Simulation summary

Formula, Space group, Case, Theory, Remark, Result
(0001) graphite surface, -, "one impact of a neutral 14 eV Ar atom, incidence angle 60° from the surface normal, impact parameters 1.80 and 0.95 Å to two top-layer C atoms, slab at 0 K", r2SCAN molecular dynamics, "one trajectory, not a mean", "d_max(Ar) below the top atom of the target (negative above it) -1.90 angstrom; projectile–C d_min over the whole run 2.21 angstrom; maximum recoil energy E_r,max of C slab atoms 0.75 eV"
Zn(C2H5)(dmap) adsorbed on Cu(111), -, dmap: 1-dimethylamino-2-propoxide, r2SCAN+rVV10//rev-vdW-DF2, the same calculation in rev-vdW-DF2 missed its lab check, adsorption energy E_ads (negative = bound) -1.98 eV; E_f [Zn(s)/CH₄(g)/H₂O(g)/NH₃(g)/H₂(g) references] 5.23 eV
bare W(110) surface, -, "Mo(CO)6 adsorbed on a full inhibitor layer of trimethoxy(propyl)silane (bound by Si(nPr)(OMe)3 → SiC5H13O2* + CH2O* + ½ H2; 2.0 per nm²), 1.48 nm² supercell", transition-state theory on optB88-vdW//r2SCAN+rVV10, not checked against measurements; with estimated vibrations, Arrhenius activation energy for molecular desorption (250 °C) 0.69 eV; base-10 logarithm of the rate constant for desorption of the intact molecule in s⁻¹ at 150 °C 8.2; base-10 logarithm of the rate constant for desorption of the intact molecule in s⁻¹ at 250 °C 9.8; base-10 logarithm of the rate constant for desorption of the intact molecule in s⁻¹ at 350 °C 10.8
Σ11 (995)/(-3 -3 13)[1-10] asymmetric tilt grain boundary in fcc Ir, -, -, DFT (r2SCAN), this method missed its lab check, E_GB 1.356 J m⁻²; area-normalized excess volume 0.24 angstrom
reaction Ni(CH2CHCH2)(Cp)* → Ni(Cp)* + CH2CHCH2* on Al/Ni-terminated NiAl(110) precovered with 12.8 Al per nm², -, surface cell area 0.94 nm², harmonic transition-state theory on optB88-vdW//rev-vdW-DF2, "the same calculation in rev-vdW-DF2 missed its lab check on clean surfaces' barriers; DFT didn't follow the whole path; may be too fast, as any rise to the separated fragments isn't counted", log10 of the rate constant of the forward reaction in s⁻¹ at 200 °C 8.7; log10 of the rate constant of the forward reaction in s⁻¹ at 300 °C 9.5; log10 of the rate constant of the forward reaction in s⁻¹ at 400 °C 10.1; log10 of the reaction probability per gas-surface collision at 300 °C -0.7
short-circuited Pt(111)/wurtzite GaN(0001)/Pt(111) capacitor, -, "single-domain film of 8 cation layers, abrupt interfaces, fcc-Pt coherently strained to the film", r2SCAN+rVV10, not checked against measurements, minimum principal strain of the electrode matched to the film (tensile positive) -1.0 %; max. principal electrode strain for lattice matching to the film (tensile > 0) -1.0 %
amorphous InGaZnO4 of low density (5.24 g/cm³), -, "O atom (bonded to 1 In, 1 Ga and 2 Zn at 1.84 to 2.18 Å), defect-free, quenched sample 3", r2SCAN with semicore states, such values missed their lab check; a learned potential made the glass, C_Q(¹⁷O) 2.91 MHz
dimolybdenum nitride (Mo₂N), I4₁/amd, "randomly located molybdenum vacancy defects (V_Mo), c = 6.2/100 per lattice site, or 9% relative to Mo sites only, static ions, directional average", r2SCAN + Kubo-Greenwood on PBEsol geometries, "not checked against measurements; the perfect host distorts too; even the perfect host changes shape in PBEsol, so it may not keep this structure", ρ_0 144 uOhm cm; ratio of residual resistivity ρ_0 to defect content 23 μΩ cm per % of sites
Mo(110)-(2×1) with 0.5 ML of O in threefold hollow sites, -, "reacted MeSH (split into CH3S (on Mo) and H (on Mo)), at a coverage of 0.89/nm²", r2SCAN on r2SCAN+rVV10 geometries, other products may be lower, Φ (with adsorbate) 4.53 eV
gaseous AsH3, -, name: arsine, B2GP-PLYP-D3(BJ)//ωB97X-D3(BJ), -, ionisation energy (vertical) 10.38 eV; adiabatic ionization potential 9.65 eV
the reaction CH4* → CH3* + H* on Si/Ti-terminated C54-TiSi2(131) (axes a < b < c), -, -, harmonic transition-state theory on rev-vdW-DF2, this method missed its lab check on barriers, "log10 of the rate constant of the forward reaction in s⁻¹ at 200 °C 3.7; log10 of the rate constant of the forward reaction in s⁻¹ at 300 °C 5.2; log10 of the rate constant of the forward reaction in s⁻¹ at 400 °C 6.2; log10 k_b (s⁻¹ per site, unit coverages) at 300 °C 8.5; log10 of the reaction probability per gas-surface collision at 300 °C -5.4"
beta-Ga2O3, C2/m, "vacancy of O next to a vacancy of O, in its lowest form at each charge", hybrid DFT (HSE06), not checked against measurements, "E_f(strained) − E_f(unstrained) for q = +2 at E_F = E_VBM, hydrostatic ΔV/V_0 = -1.5% -6 meV; E_f(strained) − E_f(unstrained) for q = +2 at E_F = E_VBM, hydrostatic ΔV/V_0 = +1.5% -10 meV; ΔE_form (-2% biaxial strain, (001) plane, q = +2, E_F at VBM) -203 meV; ΔE_form (+2% biaxial strain, (001) plane, q = +2, E_F at VBM) 287 meV; change in defect formation energy at -1% strain under uniaxial stress along [100], charge state +2, Fermi level at the VBM 12 meV; change in defect formation energy at +1% strain under uniaxial stress along [100], charge state +2, Fermi level at the VBM -21 meV"
"slab model of the monoclinic HfO₂ (100) surface (P21/c, free-standing, 6 cation layers)", -, "relaxed in-plane lattice parameters, as-cut surface areas, clean surfaces", r2SCAN+rVV10, this method missed its lab check, percent change in the distance between cation planes 1 and 2 with respect to the bulk (counting inward from each surface and averaging the two) -2.0 %; percent change in the distance between cation planes 2 and 3 with respect to the bulk (counting inward from each surface and averaging the two) 0.3 %; percent change in the distance between cation planes 3 and 4 with respect to the bulk (counting inward from each surface and averaging the two) 0.0 %
sinoite (disilicon dinitride oxide), -, "phosphorus on the silicon site, charge 0, spin 1/2, about C1 symmetry, nucleus: O with 1 Si at 1.65 Å and 1 P at 1.69 Å, 1.69 Å from the atom with the most spin", DD-PBE0 on HSE06 geometries, this charge is never the stable one, a_iso(¹⁷O) -133 MHz; ¹⁷O anisotropic HFCC A_aniso (A∥ = A_iso + 2A_aniso) -27.1 MHz; ¹⁷O quadrupolar coupling constant C_Q -6.01 MHz; net unpaired spin inside the atomic Voronoi polyhedron 0.171 electrons
a-Al₂O₃/a-SiO₂ interface with a nearby oxygen vacancy, -, "interface 2, depth 1.2 Å into a-Al₂O₃, 2 aluminum neighbors", hybrid DFT (HSE06), one site in one model; a metastable level; includes a wider rearrangement of the stack; not converged with the cell's size; a lower structure may be missing; this method missed its lab check; includes rebonding, "vertical transition level relative to the a-Al₂O₃ valence band maximum, q = +1 → +2 -0.17 eV; relaxation energy after the vertical transition from charge +1 to +2 3.25 eV; ΔQ (+2/+1) 20.5 amu^½ Å"
perovskite modification of TbScO₃, -, "SG Pnma, σ_ij = 0, pseudocubic a ≤ b ≤ c", DFT (LDA), not checked against measurements, "mean bridging-anion bond angle between neighbouring octahedra 140.4 degrees; largest deviation of α, β or γ from 90° 3.1 degrees"
amorphous In-Ga-Zn oxide (In:Ga:Zn = 2:2:1), -, "In atom (neighbours O at 2.10, 2.11, 2.13, 2.14 and 2.28 Å; nearest metal Zn at 3.10 Å; 3.76 Å from the defect) at interstitial H (charge +1; as a hydroxyl; nearest metals Ga at 2.3 Å, Ga at 2.5 Å, Ga at 2.6 Å, In at 2.7 Å and In at 3.5 Å)", DFT (r2SCAN), "not checked against measurements; a learned potential made the glass; includes a lasting rearrangement of the glass; without the cell's charged background, about 0.2 eV higher per unit of positive charge; with the core hole its sign may differ", initial-state indium 1s core-electron binding energy minus its mean value in the film without defects 0.12 eV; initial-state In 1s core-level binding energy shift relative to the same atom in the defect-free structure 0.22 eV
interstitial F in amorphous In-Ga-Zn oxide (In:Ga:Zn = 3:1:1), -, "at a site where it rests at charge -1 as a fluoride ion, with F bonded to In at 2.20 Å, In at 2.32 Å, In at 2.52 Å, Fermi level at the conduction band minimum, against ½F2", HISS, a learned potential made the glass; not checked against measurements; one site in one model, formation energy at charge -1 -3.44 eV
CH3NCH2 adsorbed on Si-terminated tetragonal MoSi2(112) precovered with 1.6 N(CH3)2 per nm², -, surface cell area 1.24 nm², rev-vdW-DF2, -, "d_min(C–Si), adsorbate C to surface Si 1.94 angstrom; d_min(N–Si), adsorbate N to surface Si 1.76 angstrom; maximum C–H bond distance in the adsorbate 1.11 angstrom; maximum C–N bond distance in the adsorbate 1.47 angstrom"
B1-phase AlN with B occupying 12.5% of cation sites, -, "cell and ions relaxed to zero stress, single Al₄₂B₆N₄₈ SQS cell", HSE06 on r2SCAN+rVV10 geometries, this method missed its lab check, calculated E_g (counting any defect levels) 4.61 eV
"hydroxylated α-Al2O3(0001), with 15.3 bridging OH per nm²", -, "surface O atom (bonded to 2 Al, and to N of the adsorbate; accepting an H bond from O; 0.1 Å below the adsorbate-free surface's top heavy atom) beside reacted NH (turned into NH2 (with H from the slab, on O)), coverage 0.73 per nm²", r2SCAN ΔSCF on r2SCAN+rVV10 geometries, other products may be lower, "binding energy E_b of the oxygen 1s level with respect to the vacuum level of the surface without adsorbates (calibrated to one measured line) 536.14 eV; O 1s BE shift from the substrate signal 1.90 eV; O 1s core-level shift excluding final-state screening, relative to the same line of the substrate 1.33 eV; O 1s final-state shift vs. the substrate line 0.57 eV"
aqueous Sn-O scission with F⁻ as the etching species (Sn(OH)₃-OSn(OH)₃ cluster for SnO₂), -, "1 further explicit water, etchant at 1 mol/L, a path on which the metal first binds the new group", LC-ωPBE-D3(BJ)/SMD//B3LYP-D4, "this method missed its lab check; the change with temperature is unreliable; the metal has fewer neighbors than in many solids, so may react far more easily than its film; the metal may hold too few waters; with so few waters the separated reactants lie too high, so the etchant seems too reactive; ωB97M-V's barriers on metals are below measured ones; forms with a further bridge, which can be much lower, were left out", log10 of the pseudo-first-order Eyring rate constant per bond in s⁻¹ at 80 °C and 1 mol/L etchant 2.4
α-cristobalite SiO2(101) with 4.9 single silanols per nm², -, "reaction O-Hf(C5H5)(NMe2)2* + NH3 → O-Hf(C5H5)(NH2)(NMe2)* + HNMe2 (co-reactant's ligand exchange; following O-H* + HfCp(NMe2)3 → O-Hf(C5H5)(NMe2)2* + HNMe2; the grafted Hf is bonded to one O of the surface), 1.63 nm² cell", transition-state theory on rev-vdW-DF2//r2SCAN+rVV10, r2SCAN+rVV10 missed its lab check on barriers; a higher saddle may lie on the way; a lower path may exist, "log10 k (s⁻¹) for barrier crossing from the adsorbed state, 300 °C 2.7; log10 k (s⁻¹) for barrier crossing from the adsorbed state, 400 °C 4.1"
W-site Al in amorphous W₆₄B₂₀N₁₆, -, site average, RPBE on r2SCAN geometries, not checked against measurements; a learned potential made the glass; some hops don't start from their lowest state; sites were chosen for an easy hop of the host's atom, E_bind to an adjacent W vacancy (> 0 for attraction) 0.24 eV
I2* → 2 I* on Si-terminated tetragonal WSi₂(112), -, -, optB88-vdW//rev-vdW-DF2, not checked against measurements, ΔE of reaction with adsorbates at infinite separation -2.04 eV
amorphous InGaO_x (In/Ga = 3/1), -, metal with a share of the trapped electrons at an O vacancy (charge 0), HSE06 ΔSCF on r2SCAN geometries, not checked against measurements; a learned potential made the glass; some sites may ionize in a larger cell, "average Ga 2p chemical shift at 9 gallium sites from the mean gallium binding energy in the defect-free film -0.48 eV; minimum Ga 2p core-level shift (CLS) across 9 Ga sites, referenced to the mean Ga binding energy in the defect-free film -0.95 eV; highest gallium 2p binding-energy shift among the 9 sites occupied by gallium, with that element's mean in the defect-free film taken as zero -0.15 eV; 1σ scatter in ΔE_B(Ga 2p) over 9 sites where the atom is Ga 0.24 eV"
amorphous In2O3, -, "In atom (bonded to 5 O; 3.35 Å from the defect) at interstitial H (charge +1; as a hydroxyl; nearest metals In at 2.5 Å, In at 2.6 Å, In at 2.7 Å, In at 2.8 Å and In at 3.0 Å)", DFT (r2SCAN), "such values missed their lab check, which had only other elements; a learned potential made the glass", ¹¹⁵In nuclear quadrupole coupling constant (C_Q) 301 MHz; EFG tensor asymmetry 0.55
the reaction CH3F* → CH3* + F* on Ru(0001), -, -, RPBE//rev-vdW-DF2, -, saddle-point energy with respect to the gaseous reactant 1.73 eV
polar orthorhombic (Pca21) ZrO2 with Ti on 6.25% of the cation sites, -, "(111) film at +1% biaxial strain, one quasi-random Zr30Ti2O64 cell, uniform polarization reversal with oxygen crossing the cation planes, through Pbcm", DFT (LDA), the same calculation in r2SCAN+rVV10 missed its lab check; real films switch at far lower fields, "homogeneous-switching coercive field from the path's steepest slope, forward 14.1 MV/cm; homogeneous-switching coercive field from the path's steepest slope, backward 14.8 MV/cm"
gaseous ScH(NHMe)2, -, name: hydridobis(methylamido)scandium, ωB97X-D3(BJ), -, Hirshfeld atomic charge of Sc 0.69 e; charge from Hirshfeld population analysis on the lone H bound to the central Sc -0.26 e; Hirshfeld charge on each methylamido ligand -0.21 e
Mg3Co2Ga7, C2/c, "r2SCAN structure, axes a < c < b", hybrid DFT (HSE06), -, mean Fermi velocity v_F 5.58 ×10⁵ m/s
a-InGaZnO (In:Ga:Zn = 4:1:1), -, "Ga atom (bonded to 6 O at 1.91 to 2.13 Å), non-defective cell, melt-quench realization 4", DFT (r2SCAN), such values missed their lab check; a learned potential made the glass, ⁷¹Ga quadrupolar coupling constant C_Q 11.0 MHz; EFG tensor asymmetry 0.64